r2SCAN gives interstitial O2 in amorphous Ga-Zn-O (Ga:Zn = 2:1) (charge -2, as a peroxide ion, with O bonded to Ga at 1.90 Å, Zn at 2.03 Å, and O bonded to Ga at 2.05 Å, Zn at 2.08 Å, Zn at 2.16 Å, Zn at 2.41 Å) (remark: a learned potential made the glass) an interatomic distance in the O–O bond of 1.491 Å, a highest harmonic vibrational frequency of the defect atoms (host fixed) of 876 cm⁻¹ and an average Bader charge of those O atoms of -0.72 e.